Computed values

At the CCSD(T)//PBE0-D3(BJ) level, the gas-phase reaction IrCl3 → IrCl2 + Cl (remark: not checked against measurements; the program warned about an electronic state; spin-orbit coupling is treated only roughly) shows a ΔrH(298 K) of 230.5 kJ/mol.
According to RPBE, Pt/Rh(100), single adatom at a close-packed step has an adatom energy at the step bottom relative to the terrace of -0.265 eV.
According to HSE06 ΔSCF on r²SCAN+rVV10 geometries, an N atom (bonded to 2 C and Sn, and to Mg of the surface; one of 3 alike) of intact adsorbed Sn(NMe2)4 on bare MgO(100) (coverage 0.71 per nm²) (remark: not checked against measurements) has a N 1s binding energy shift with respect to N bound to 2 C and one Sn in gas-phase TDMASn of -0.62 eV.
At the r²SCAN+rVV10 level, a C atom (in C5H5Mg; bonded to H, 2 C and Mg; one of 5 alike) of the adsorbed product of the step MgCp2 → Mg(C5H5)* + C5H5* on p(2×2) asymmetric-dimer reconstruction of clean Ge(100) (adsorbate coverage of 0.78 per nm²) (remark: the product may have lower forms) shows a length of the C–H bond of 1.08 Å, a shortest C-C bond distance of 1.41 Å, a longest C-C bond distance of 1.42 Å, a length of the C–Mg bond of 2.33 Å and a z − z(top heavy atom of the adsorbate-free surface) of 3.6 Å.
According to r²SCAN+rVV10, an M-phase (P21/c) Hf0.5Zr0.5O2 (001) film with 6 layers of metal ions and vacuum on both sides (Hf and Zr planes in alternation, 2×1 cell, bare slab, 1 Be substituted for Hf and 1 O vacancy per 53 Å² cell, dopants in the surface cation layer of the pre-doping lower-vacuum-level face) (remark: not checked against measurements) has an effective coordination number averaged over Be sites of 2.8, an average Be bond length of 1.599 Å, a mean Be Bader charge of 1.74 e, a shortest Be–V_O distance of 3.03 Å and a mean change of the bond vectors well away from the dopants of 0.01 Å.
According to DD-PBE0 on HSE06 geometries, a complex of a silicon dopant on a zirconium site and a nitrogen dopant on an oxygen site (Si_Zr–N_O) in monoclinic ZrO2 (charge +2, spin 1/2, on the O site with 3 Zr at a mean 2.09 Å, about C1 symmetry, nucleus: Zr with 7 O at 2.04 to 2.33 Å, 4.4 Å from the atom with the most spin) (remark: the isotropic part is numerically unsure by about 3 MHz; the isotropic part lacks core polarization) has an isotropic ⁹¹Zr HFCC of -3.93 MHz.
According to RPBE on r²SCAN geometries, Y migration by the vacancy mechanism in Nb4N3 (space group I4/mmm) (on Nb's site, paired with a vacancy of Nb) (remark: the same calculation in r2SCAN missed its lab check) has an activation energy of diffusion at a fixed vacancy concentration of 3.52 eV.
At the r²SCAN with half a core hole level, an O atom (neighbours Zn at 1.95 Å (which has 4 O), Zn at 1.96 Å (3 O), Zn at 2.05 Å (3 O), In at 2.13 Å (5 O); 3.35 Å from the defect) at an O vacancy (charge 0; the missing O was bonded to 1 In and 2 Zn; nearest metals Zn at 1.6 Å, In at 1.8 Å, Zn at 2.1 Å, Zn at 3.8 Å and In at 4.0 Å) in low-density amorphous InGaZnO4 (5.24 g/cm³) (1 eV broadening applied, energy calibrant: measured ZnO peak) (remark: not checked against measurements; a learned potential made the glass) shows a X-ray absorption cross-section σ at O K-edge peak 1 of 4 of 1.05 Mb, an oxygen K-edge photoabsorption cross section at peak 2 of 4 of 0.78 Mb, an absolute height of the 3rd of 4 oxygen K-edge absorption peaks of 0.84 Mb and a cross section at the 4th of 4 maxima in the O K-edge XANES of 0.59 Mb.